We ran ωB97X-D3(BJ) on gaseous Ir(NMe2)2⁻ (singlet, anion of: bis(dimethylamido)iridium) and found that its Ir–N interatomic distance (central atom to ligand) is 1.900 Å and its N–Ir–N valence angle is 179 °.

When a recoiling Al atom in AlN (P63mc) (wurtzite structure, bonded to 4 N, 192-atom cell at 0 K, kicked along [-0.7 1 -0.3 0.12], 50° from pointing at a bonded neighbour, on a line that passes 0.8 Å from the Al atom 3.0 Å ahead) is calculated with r2SCAN molecular dynamics (remark: not checked against measurements; from the kinematics of one head-on collision with a free atom), the threshold Xe ion energy for any lasting displacement damage is 66.1 eV and the threshold electron energy for any lasting knock-on damage is 344 keV.

When the gas-phase dissociation TiCpF2⁻ → TiF2 + Cp⁻ is calculated with ωB97M-V//ωB97X-D3(BJ) (remark: not checked against measurements; a ground state's spin is unsure), the energy change on dissociation at 0 K is 2.93 eV.

We ran DFT-r2SCAN on the 13 O atoms (those within 4 Å of the defect) at an O vacancy holding one H (charge +1; as H on metal; the missing O was bonded to 2 In and 2 Zn; nearest metals Zn at 1.8 Å, In at 2.2 Å, Zn at 2.6 Å, In at 3.1 Å and Ga at 3.1 Å) in amorphous In-Ga-Zn oxide (In:Ga:Zn = 3:1:1) (remark: not checked against measurements; a learned potential made the glass; without the cell's charged background, about 0.2 eV higher per unit of positive charge) and found that its average defect-induced change in the initial-state O 1s binding energy of the same atoms is 0.10 eV.

We ran rev-vdW-DF2 on cyclo[C(C)CHCHC(CC)CHCH]* → CHCHC(CC)CHCHCC* on Ru(0001) and found that its stretched C–C distance of the dissociating bond in the transition state is 2.03 Å, its imaginary frequency of the transition state (magnitude, rigid slab) is 445 cm⁻¹, its net Bader charge on the adsorbate in the activated complex is -1.66 e and its zero-point energy contribution to the forward activation barrier is -0.12 eV.

We ran r2SCAN+rVV10 on the reaction Si(nBu)(OH)3 → C4H11O3Si* + H* (by O-H scission, opening one of the surface's Si-N bonds; Si(nBu)(OH)3 = butyltrihydroxysilane) on amorphous Si3N4 with 4.3 NH2 and 4.3 NH per nm² (1.16 nm² cell) (remark: this method missed its lab check on barriers; crowded by its periodic images; its edge-sharing tetrahedra may be unusually reactive; one patch of a glass that a learned potential made; the slab has a lower form) and found that its activation energy E_a referenced to the adsorbed state is 1.04 eV and its ΔE‡ relative to the separated reactants is -0.41 eV.

When the gas-phase reaction RuCp2 + C6H5OH → Ru(OC6H5)Cp + CpH (second reactant: a molecular model of a phenolic hydroxyl; surface modeled: an oxidised carbon mask, or a resist) is calculated with transition-state theory with Eckart tunneling on PBE0-D3(BJ)//ωB97X-D3(BJ) (remark: not checked against measurements), the log₁₀ of the second-order rate constant (cm³ molecule⁻¹ s⁻¹) in the infinite-pressure limit at 100 °C is -40.2, the log₁₀ of the second-order rate constant (cm³ molecule⁻¹ s⁻¹) in the infinite-pressure limit at 200 °C is -34.1, the log₁₀ of the second-order rate constant (cm³ molecule⁻¹ s⁻¹) in the infinite-pressure limit at 300 °C is -30.7 and the log₁₀ of the second-order rate constant (cm³ molecule⁻¹ s⁻¹) in the infinite-pressure limit at 400 °C is -28.2.

When CHCHCC adsorbed on Al/Co-terminated CoAl(110) is calculated with RPBE//rev-vdW-DF2 (remark: the same calculation in rev-vdW-DF2 missed its lab check), the energy of formation from CH4(g) and H2(g) is 6.08 eV.

When the tellurium–vacancy pair (VSi–TeSi) in diamond cubic Si (Fd-3m) (charge +1, spin 1/2, about Cs symmetry, nucleus: Si with 4 Si at 2.35 to 2.36 Å, 3.83 Å from the atom with the most spin, mean of 2 alike) is calculated with DD-PBE0 on HSE06 geometries (remark: the isotropic part lacks core polarization), the isotropic hyperfine interaction with the ²⁹Si nucleus is -24.7 MHz and the silicon-29 dipolar hyperfine coupling constant (A∥ − A_iso)/2 is -4.95 MHz.

When the gas-phase reaction Ir(thd)(C2H4)2 → Ir(C2H4)2 + thd (thd: 2,2,6,6-tetramethyl-3,5-heptanedionato) is calculated with a collision-limit estimate on ωB97M-V//PBE0-D3(BJ) (remark: not checked against measurements), the log10 of an upper bound on the high-pressure rate constant in s⁻¹ at 200 °C is -18.6, the log10 of an upper bound on the high-pressure rate constant in s⁻¹ at 300 °C is -11.4 and the log10 of an upper bound on the high-pressure rate constant in s⁻¹ at 400 °C is -6.4.

When gaseous ZnCl(hmds) (name: (bis(trimethylsilyl)amido)chlorozinc) is calculated with r2SCAN-D4//ωB97X-D3(BJ) (remark: not checked against measurements), the ionisation energy (vertical) is 8.28 eV, the adiabatic ionization energy is 8.00 eV, the adiabatic electron affinity E_ea is 0.81 eV and the vertical photodetachment energy of the anion is 2.26 eV.

We ran PBE0-D3(BJ)//ωB97X-D3(BJ) on the reactant complex of the gas-phase reaction Ru(EtCp)(dmpd) + Si(OH)(NH2)3 → Ru(OSi(NH2)3)(dmpd) + EtCpH (singlet; second reactant: a molecular model of a silanol on nitride; surface modeled: silicon nitride; EtCpH: 1-ethylcyclopentadiene, dmpd: 2,4-dimethylpentadienyl) (remark: not checked against measurements) and found that its enthalpy relative to the separated reactants at 298 K is -35.5 kJ/mol.